Computed values

the first intermediate along the pathway for aqueous In–Sb cleavage by HCl in InSb modeled as the InCl<sub>2</sub>(H<sub>2</sub>O)-SbH<sub>2</sub> cluster (3 further explicit waters, etchant at 1 mol/L, its parts already together, a path on which the metal first binds the new group; at this point: with the bond whole and a new group other than water on the metal) was studied in B3LYP-D4/C-PCM, where its length of the In–Sb bond to the leaving group equals 2.790 Å.
TS1 for In–Sb cleavage by HCl in the InSb cluster model In(OH)<sub>2</sub>(H<sub>2</sub>O)-SbH<sub>2</sub> in aqueous solution (3 further explicit waters, etchant at 1 mol/L, its parts already together, a path on which the metal first binds the new group; at this point: In-Cl forms) was studied in B3LYP-D4/C-PCM, where its length of the In–Sb bond to the leaving group equals 2.777 Å, its magnitude of the imaginary frequency ν‡ equals 47 cm-1, its In-Cl distance (forming bond) equals 3.020 Å and its angle between the forming bond and the leaving-group bond equals 86 °.
Within B3LYP-D4/C-PCM, the third transition state in the aqueous cleavage of the In-Sb bond of InCl2(H2O)-SbH2 (a cluster model of InSb) by H3PO4 (3 further explicit waters, etchant at 1 mol/L, a path on which the metal first binds the new group; at this point: In-Sb breaks) is found to have a length of the In–Sb bond to the leaving group of 3.941 Å and a magnitude of the imaginary frequency ν‡ of 58 cm-1.
the second intermediate in the aqueous cleavage of the In-Sb bond of InCl2(H2O)-SbH2 (a cluster model of InSb) by HBr (3 further explicit waters, etchant at 1 mol/L, its parts already together, a path on which the metal first binds the new group; at this point: with the bond whole and a new group other than water on the metal) was studied in B3LYP-D4/C-PCM, where its length of the In–Sb bond to the leaving group equals 3.040 Å, its new In–Br bond length equals 2.638 Å and its bond angle between the newly attached and departing groups equals 90 °.
Within B3LYP-D4/C-PCM, the first intermediate along the pathway for aqueous In–Sb cleavage by HCl in InSb modeled as the In(OH)<sub>2</sub>(H<sub>2</sub>O)-SbH<sub>2</sub> cluster (3 further explicit waters, etchant at 1 mol/L, its parts already together, a path on which the metal first binds the new group; at this point: with the bond whole and a new group other than water on the metal) is found to have a length of the In–Sb bond to the leaving group of 2.780 Å, a new In–Cl bond length of 2.471 Å and a bond angle between the newly attached and departing groups of 123 °.
the 2nd TS of In-Sb scission in InSb wet etching (etchant HCl, water solvent, cluster model In(OH)<sub>2</sub>(H<sub>2</sub>O)-SbH<sub>2</sub>) (3 further explicit waters, etchant at 1 mol/L, its parts already together, a path on which the metal first binds the new group; at this point: 3 H transfers) was studied in B3LYP-D4/C-PCM, where its length of the In–Sb bond to the leaving group equals 2.776 Å and its magnitude of the imaginary frequency ν‡ equals 721 cm-1.
the first transition state in the aqueous oxidation of the In-Sb bond of In(OH)2(H2O)-SbH2 (a cluster model of InSb) by H2O2 (3 further explicit waters, etchant at 1 mol/L, multistep oxidation; at this point: In-O forms and 2 H transfers) was studied in B3LYP-D4/C-PCM, where its length of the In–Sb bond to the leaving group equals 2.775 Å, its magnitude of the imaginary frequency ν‡ equals 896 cm-1, its In-O distance (forming bond) equals 2.434 Å and its angle between the forming bond and the leaving-group bond equals 98 °.
the second transition state in the aqueous cleavage of the In-Sb bond of In(OH)2(H2O)-SbH2 (a cluster model of InSb) by acid hydrolysis with H3O⁺ (3 further explicit waters, etchant at 1 mol/L, hydrolysis; at this point: In-Sb breaks) was studied in B3LYP-D4/C-PCM, where its length of the In–Sb bond to the leaving group equals 3.586 Å and its magnitude of the imaginary frequency ν‡ equals 52 cm-1.
Within B3LYP-D4/C-PCM, the 2nd TS of In-Sb scission in InSb wet etching (etchant HCl, water solvent, cluster model InCl<sub>2</sub>(H<sub>2</sub>O)-SbH<sub>2</sub>) (3 further explicit waters, etchant at 1 mol/L, its parts already together, a path on which the metal first binds the new group; at this point: 2 H transfers) is found to have a length of the In–Sb bond to the leaving group of 2.769 Å and a magnitude of the imaginary frequency ν‡ of 731 cm-1.